Simulation summary

rhombohedral ScRu₂RhGa₄ (space group R3̄m)
functional: DFT (PBEsol)
near-Fermi-level density of states (DOS, window half-width ≈ 0.4 eV): 0.365 states/eV per atom

cubic perovskite SrFeO₃ (space group Pm3̄m), substitutional vanadium on the iron site, substitution level 1/7
functional: DFT (PBEsol)
near-Fermi-level density of states (DOS, window half-width ≈ 0.4 eV): 0.245 states/eV per atom
spin polarization ratio near the Fermi energy: -36.83 %
total spin magnetic moment of the cell: 19.98 Bohr magnetons
largest atomic spin magnetic moment: 2.653 Bohr magnetons

AgNiTe2 (space group R-3m), neutral Ni interstitial, 28-atom cell
functional: DFT (LDA)
near-Fermi-level density of states (DOS, window half-width ≈ 0.4 eV): 0.578 states/eV per atom

Pd8SnAs2 (space group P-1), Cd substituting for Pd (13-fold site), 1 in 24
functional: vdW-DF2
near-Fermi-level density of states (DOS, window half-width ≈ 0.4 eV): 0.373 states/eV per atom

monoclinic Zn₂Ga₃Al₃ (space group C2/m)
functional: DFT (r2SCAN)
near-Fermi-level density of states (DOS, window half-width ≈ 0.4 eV): 0.319 states/eV per atom

monoclinic Nb₃CN₂ (space group P2₁), point defect H_N (site 1 of 2), substitution level 1/8
functional: r2SCAN+SOC
near-Fermi-level density of states (DOS, window half-width ≈ 0.4 eV): 0.344 states/eV per atom

tetragonal ZnNi₂Se₄ (space group I4₁/amd), point defect Znᵢ (q = 0), periodic cell with 28 atoms
functional: WC
remark: doubtful: a label or description may not fit the structure that was computed
near-Fermi-level density of states (DOS, window half-width ≈ 0.4 eV): 0.622 states/eV per atom

MgCu4Bi (space group F-43m)
functional: DFT (PBEsol)
remark: doubtful
near-Fermi-level density of states (DOS, window half-width ≈ 0.4 eV): 0.336 states/eV per atom

NbSn3S7Se (space group P3m1)
functional: TM
near-Fermi-level density of states (DOS, window half-width ≈ 0.4 eV): 0.202 states/eV per atom

Ru3GeSi2 (space group P4/mmm)
functional: DFT (PBEsol)
near-Fermi-level density of states (DOS, window half-width ≈ 0.4 eV): 0.168 states/eV per atom

SrIrGe2 (space group C2/c), Na substituting for Sr, 1 in 8
functional: r2SCAN+SOC
near-Fermi-level density of states (DOS, window half-width ≈ 0.4 eV): 0.445 states/eV per atom

tetragonal BaMg₂AuSi (space group I4mm), point defect In_Au, substitution level 1/5
functional: hybrid DFT (HSE06)
near-Fermi-level density of states (DOS, window half-width ≈ 0.4 eV): 0.330 states/eV per atom

tetragonal Ag₆Cu (space group I4/mmm)
functional: SOGGA11
near-Fermi-level density of states (DOS, window half-width ≈ 0.4 eV): 0.275 states/eV per atom

tetragonal ZrPtIn₂ (space group P4/mmm)
functional: r2SCAN-L
near-Fermi-level density of states (DOS, window half-width ≈ 0.4 eV): 0.455 states/eV per atom

orthorhombic TaMoIr₂Co₄ (space group Amm2), point defect Ir_Mo (q = 0), periodic cell with 32 atoms
functional: DFT (r2SCAN)
near-Fermi-level density of states (DOS, window half-width ≈ 0.4 eV): 0.681 states/eV per atom
spin polarization ratio near the Fermi energy: -20.54 %
total spin magnetic moment of the cell: 15.66 Bohr magnetons
largest atomic spin magnetic moment: 1.437 Bohr magnetons

orthorhombic MgRuAs (space group Pnma), point defect Oᵢ (q = 0), periodic cell with 24 atoms
functional: DFT (r2SCAN)
near-Fermi-level density of states (DOS, window half-width ≈ 0.4 eV): 0.394 states/eV per atom

CrB-type YSi
functional: WC
near-Fermi-level density of states (DOS, window half-width ≈ 0.4 eV): 0.556 states/eV per atom

La2Ag2Al3 (space group C2/m)
functional: DFT (PBEsol)
near-Fermi-level density of states (DOS, window half-width ≈ 0.4 eV): 0.644 states/eV per atom

tetragonal AuGa₂Se₄ (space group P4̄2m)
functional: hybrid DFT (HSE06)
near-Fermi-level density of states (DOS, window half-width ≈ 0.4 eV): 0.385 states/eV per atom

tetragonal HfNi₂Si₂ (space group I4/mmm), point defect In_Si, substitution level 1/10
functional: HISS
near-Fermi-level density of states (DOS, window half-width ≈ 0.4 eV): 0.347 states/eV per atom

triclinic SrAg₉Zn₃ (space group P1̄)
functional: DFT (PBEsol)
near-Fermi-level density of states (DOS, window half-width ≈ 0.4 eV): 0.339 states/eV per atom

trigonal Hf₂ZrSeTe₅ (space group P3m1)
functional: M06-SX
near-Fermi-level density of states (DOS, window half-width ≈ 0.4 eV): 0.123 states/eV per atom

orthorhombic Ca₂Zn₃GaGe₄ (space group C222), point defect Hg_Zn (4-fold site), substitution level 1/9
functional: r2SCAN-L
near-Fermi-level density of states (DOS, window half-width ≈ 0.4 eV): 0.219 states/eV per atom

monoclinic Li₃Ag₆Au₂ (space group C2/m)
functional: vdW-DF-cx
near-Fermi-level density of states (DOS, window half-width ≈ 0.4 eV): 0.264 states/eV per atom